Computed values

Within r²SCAN+rVV10, Ni7SbAs2 [P63cm] is found to have a bulk modulus of 169 GPa.